Computed values

We ran PBEsol on a (001)-oriented film of Ca$_{4}$Sn$_{2}$N (about 7 Å thick, orientation given in the ordered crystal's axes, with cadmium in place of the outermost calcium) and found that its mean nearest-neighbor separation is 2.621 angstrom, its thickness excluding van der Waals radii is 4.611 angstrom and its nearest-neighbour separation between a substitutional atom and the host film is 2.281 angstrom.
When Fe$_{4}$ZnGa in C2/m is calculated with HSE06 (remark: doubtful: it includes the strain energy of another functional's geometry), the E$_{form}$ is -0.02 eV atom⁻¹.
We ran HSE12 on PdCuBr$_{6}$ in C2/m and found that its net magnetic moment μ is 0.12 μB per atom.
We ran HSE06 on a (10-10) film of Rb2NaRhBr6 (about 13 Å thick (on the ordered crystal's own axes), with Tl for the outermost Rb) and found that its ionization potential is 6.80 eV.
We ran r2SCAN on Ta3W2C5 in Immm and found that its a-axis length is 3.127 angstrom, its lattice parameter b is 4.427 angstrom, its lattice constant c is 15.61 angstrom, its mass density is 14.92 g cm⁻³, its mean nearest-neighbor separation is 2.201 angstrom and its shortest nearest-neighbor distance is 2.193 angstrom.
We ran MS-B86bl on a neutral As vacancy (4-fold site) in Sr2Pd4PAs3 in P-4m2 (40-atom cell) and found that its density of states within about 0.4 eV of the Fermi energy is 0.508 states/eV per atom.
We ran PET-OMAD-S (machine-learned potential) on SrCuPtGe$_{2}$(100) surface in I$\bar{4}$m2 (film thickness 8.6 Å) and found that its surface energy σ is 0.89 J m-2.
When Ti$_{2}$RuNi$_{2}$Al$_{5}$(101) surface in P4/mmm (film thickness 11.4 Å) is calculated with r2SCAN+rVV10, the density of states within about 0.2 eV of the Fermi energy is 0.629 states/eV per atom.